{"formula": "CdSO3-II", "sg": "P21/c", "xc": "r2SCAN meta-GGA", "average net Bader charge per Cd atom [e]": 1.44, "average net Bader charge per S atom [e]": 2.60, "average net Bader charge per O atom [e]": -1.34}
{"formula": "KHgPd2F8", "sg": "P-1", "xc": "r2SCAN meta-GGA", "average net Bader charge per K atom [e]": 0.91, "average net Bader charge per Hg atom [e]": 1.38, "average net Bader charge per Pd atom [e]": 1.39, "average net Bader charge per F atom [e]": -0.63}